Simulation summary

PET-OMAD-S (machine-learned potential) run on BaPbW₂O₆ in #225 (remark: doubtful: the cell and its end members may not have kept one structure) finished: alloy formation enthalpy from the Pm3̄m parent compounds BaWO₃ and PbWO₃ = -2.306 meV atom⁻¹